Computed values

We ran PBEsol on the (110) surface of Au2CuSn [P4mm, no. 99] (7.5 Å film) and found that its average nearest-neighbor distance is 2.697 Å, its height difference between the highest and lowest nuclei in the film is 5.371 Å and its min. internuclear distance is 2.653 Å.
When the (11-20) surface of AgCu [P3m1] (8.2 Å film) is calculated with PBEsol, the average nearest-neighbor distance is 2.512 Å, the height difference between the highest and lowest nuclei in the film is 7.071 Å and the min. internuclear distance is 2.392 Å.
We ran PBEsol on the (001) surface of bcc indium (9.3 Å film) and found that its average nearest-neighbor distance is 3.170 Å, its height difference between the highest and lowest nuclei in the film is 7.075 Å and its min. internuclear distance is 3.161 Å.
When the (010) surface of MnP-type palladium monosilicide (5.1 Å film) is calculated with PBEsol, the average nearest-neighbor distance is 2.383 Å, the height difference between the highest and lowest nuclei in the film is 3.115 Å and the min. internuclear distance is 2.377 Å.
When the (100) surface of HfVO4 [P-421m] (4.7 Å film) is calculated with PBEsol, the average nearest-neighbor distance is 1.832 Å, the height difference between the highest and lowest nuclei in the film is 4.333 Å and the min. internuclear distance is 1.768 Å.
We ran PBEsol on the (10-10) surface of AlCu [R-3m, no. 166] (6.3 Å film) and found that its average nearest-neighbor distance is 2.477 Å, its height difference between the highest and lowest nuclei in the film is 5.047 Å and its min. internuclear distance is 2.452 Å.
When the (100) surface of Cr2PAs [Pmn21] (6.2 Å film) is calculated with PBEsol (remark: doubtful), the average nearest-neighbor distance is 2.267 Å, the height difference between the highest and lowest nuclei in the film is 4.832 Å and the min. internuclear distance is 2.179 Å.
We ran LDA on the (001) surface of BaGe2Sn [Cmcm, no. 63] (7.8 Å film) and found that its average nearest-neighbor distance is 2.837 Å, its height difference between the highest and lowest nuclei in the film is 6.384 Å and its min. internuclear distance is 2.645 Å.
When the (11-20) surface of CoNiSi4 [R-3m, no. 166] (5.7 Å film) is calculated with PBEsol, the average nearest-neighbor distance is 2.291 Å, the height difference between the highest and lowest nuclei in the film is 3.828 Å and the min. internuclear distance is 2.274 Å.
We ran PBE+D3(BJ) on a sheet of P2Se3 (diphosphorus triselenide) [P21/c, no. 14] (1 layer) and found that its average nearest-neighbor distance is 2.300 Å, its vertical height h between the lowest and highest atoms is 2.788 Å, its lattice parameter a is 4.310 Å and its lattice parameter b is 11.46 Å.
We ran PBE on the (10-10) surface of AgNiSn2 [P-3m1, no. 164] (10.8 Å film) and found that its average nearest-neighbor distance is 2.629 Å, its height difference between the highest and lowest nuclei in the film is 9.381 Å and its min. internuclear distance is 2.563 Å.
We ran PBE on the (001) surface of V2WGe6 [C222] (13.3 Å film) and found that its average nearest-neighbor distance is 2.544 Å, its height difference between the highest and lowest nuclei in the film is 11.51 Å and its min. internuclear distance is 2.461 Å.